formula & system & theory & remark & result \\
\hline
amorphous In$_2$O$_3$ & O atom (bonded to 3 In; 2.63 Å from the defect) at an O vacancy (charge +2; the missing O was bonded to 4 In; nearest metals In at 2.2 Å, In at 2.3 Å, In at 2.3 Å, In at 2.7 Å and In at 3.6 Å) & LAK on r2SCAN geometries & such values missed their lab check; a learned potential made the glass; includes a lasting rearrangement of the glass & quadrupole coupling C_Q of ¹⁷O 4.60 MHz \\
Si adatom on TiSi(010) (FeB prototype, Si/Ti termination) & non-reconstructed surface & RPBE + transition-state theory with r2SCAN vibrations & the same calculation in r2SCAN missed its lab check on pure metals' adatoms; this ideal face wouldn't be stable in equilibrium & log10 of the defect's own diffusion coefficient in cm²/s at 300 °C (across [001]) -6.4 \\